We ran DFT-LDA on MoWNbSe6 (No. 156) and found that its volume is 19.7 Å³ per atom.
We ran PET-MAD-S 1.6 (machine-learned potential) on GaInNAs (No. 6) and found that its volume is 18.8 Å³ per atom.